Calculated properties

optB88-vdW//r2SCAN+rVV10 gives the reaction toluidine → C7H8N* + H* (by C-H scission; toluidine = p-toluidine) on bare Ru(0001) (1.01 nm² cell) (remark: not checked against measurements) a reaction energy (from the separated reactants to the adsorbed products) of -2.78 eV.
r2SCAN+rVV10//rev-vdW-DF2 predicts that the reaction cyclo[C(CH3)(O)CHCHCHCHCH]* → PhMe* + O* on Mo(110) (remark: not checked against measurements) has a reaction energy (each species adsorbed separately) of -1.86 eV.